Compound, Symmetry, Case, Functional, Tensile surface stress averaged over directions [N/m]
HgAg₂SiS₄, Pmn2₁, "(110) surface plane, top layer Hg, then S", r2SCAN meta-GGA, 0.0